DFT results

[DFT (r2SCAN)] LiCs2SbS4 [C2]: ΔEf = -1.07 eV per atom
[r2SCAN+rVV10] KRbSiS3 [C2/m]: ΔEf = -1.32 eV per atom